the gas-phase ion-pair formation e⁻ + VO(OiPr)3 → VO(OiPr)2⁻ + OiPr⁺ (rearranged) + e⁻ by PBE0-D3(BJ)//ωB97X-D3(BJ) (remark: not checked against measurements) → thermochemical threshold energy at 0 K 7.99 eV
the gas-phase dissociative ionization e⁻ + VO(OiPr) → V(OiPr) + O⁺ + 2 e⁻ by ωB97M-V//ωB97X-D3(BJ) (remark: not checked against measurements) → thermochemical threshold energy at 0 K 20.15 eV
gas-phase ion-pair formation e⁻ + TiCl3(NMe2) → TiCl2(NMe2)⁺ + Cl⁻ + e⁻ by r2SCAN-D4//ωB97X-D3(BJ) (remark: not checked against measurements) → thermochemical threshold energy at 0 K 8.17 eV
gas-phase dissociative ionization e⁻ + AuMe(NH3) → AuMe + NH3⁺ + 2 e⁻ by PBE0-D3(BJ)//ωB97X-D3(BJ) (remark: not checked against measurements) → thermochemical threshold energy at 0 K 11.28 eV
dissociative ionization of gas-phase TaOCl by electron impact to give TaCl⁺ + O + 2e⁻ by r2SCAN-D4//ωB97X-D3(BJ) (remark: not checked against measurements; a ground state's spin is unsure; lacks the spin-orbit correction) → thermochemical threshold energy at 0 K 15.45 eV
gas-phase reaction e + SiClBr2I → SiBr2I + Cl⁺ + 2e by PBE0-D3(BJ)//ωB97X-D3(BJ) (remark: not checked against measurements) → thermochemical threshold energy at 0 K 17.28 eV
ion-pair process e⁻ + GaH(PH3) → [GaH]⁻ + [PH3]⁺ + e⁻ (gas phase) by B2GP-PLYP-D3(BJ)//ωB97X-D3(BJ) (remark: not checked against measurements) → thermochemical threshold energy at 0 K 9.87 eV
the gas-phase dissociative ionization e⁻ + WO2(NEtMe)2 → WO(NEtMe)2⁺ + O + 2 e⁻ by r2SCAN-D4//ωB97X-D3(BJ) (remark: not checked against measurements) → thermochemical threshold energy at 0 K 13.45 eV